We ran r2SCAN+rVV10 on the reaction O-Mo(NtBu)2(NMe2)* → O-Mo(NtBu)(NMe2)(NH)* + Me2C=CH2 (alkene elimination; following O-H* + Mo(NtBu)2(NMe2)2 → O-Mo(NtBu)2(NMe2)* + HNMe2; the grafted Mo is bonded to one O of the surface) on α-cristobalite SiO2(101) with 4.9 single silanols per nm² (1.63 nm² cell) and found that its formed O-H bond length in the final state (FS) is 0.96 Å and its formed N-H bond length in the final state (FS) is 1.03 Å.